DFT results

DFT-PBEsol gives the band of the bend of SiH bonded to three Si (2 modes per cell) at the reacting site before the step SbH3(g) → SbH2* + H* (at two bonded surface atoms (bare Si and bare Si)) on otherwise H-covered Si(110) (1.3 nm² cell) (remark: not checked against measurements; rough, from few k-points) an in-plane infrared intensity Ix + Iy per cell of 550 km/mol.